Calculated properties

pyrochlore In2Pt2O7 / the study of doping limits (r2SCAN, against HSE06's band edges) / depth of the n-type pinning level below the bottom of the conduction band: 0.39 eV / p-type pinning energy relative to the VBM: 0.13 eV / doping limit (lesser of n-type and p-type): 0.13 eV
tetragonal SnBe2SiP4 (I-4) / HSE06 hybrid DFT / formation energy: -0.36 eV atom⁻¹
BaBi2O6 (P-31m), (0001) surface / r2SCAN meta-GGA / surface energy per unit area: 0.68 J/m2
tetragonal InCd2AgSe4 (I-42m) / a fit to the RPA's screening (on r2SCAN's bands) / inverse screening length μ: 1.17 Å⁻¹
rhombohedral Mg2Ge3O8 (R-3m) / HSE06 hybrid DFT / calculated minimum direct energy gap: 4.42 eV
(133) orthorhombic PtRh4Ca2B4 surface (Fmmm) / r2SCAN meta-GGA / WF: 3.98 eV
monoclinic SnTb2Se4 (P2/m) / r2SCAN+rVV10 / V/N: 28.9 Å³ per atom
(011) Magnéli phase V4O7 surface / r2SCAN meta-GGA / surface energy per unit area: 1.06 J/m2